{"formula": "bare α-Al2O3(1-102)", "case": "etch step HBr(g) → Br (on 1 Al) + H (on 1 O) (HBr splitting its H-Br bond, starting over Al and O), 1.22 nm² cell", "xc": "RPBE//r2SCAN+rVV10", "remark": "not checked against measurements", "reaction energy (from the separated reactants to the product) [eV]": -1.42}
{"formula": "NH2/NH-terminated β-Si3N4(0001) with 6.0 NH2 nm⁻² and 6.0 NH nm⁻²", "case": "Ti atom (in C9H21O3Ti; bonded to 3 O, and to N of the surface) of the adsorbed product of the step N-H* + Ti(OiPr)4 → N-Ti(OiPr)3* + iPrOH, coverage 0.67 × 10¹⁴ cm⁻²", "xc": "HSE06 ΔSCF on r2SCAN+rVV10 geometries", "remark": "its lab check passed, but had no case like this; its calibration, in a metal, may not carry over; the product may have lower forms; less sure, as electrons probably drifted into a level that the hole pulls down; less sure for a transition metal in a compound", "core-level Ti 2p3/2 binding energy (from the vacuum level of the adsorbate-free surface, calibrated to one measured line) [eV]": 461.06}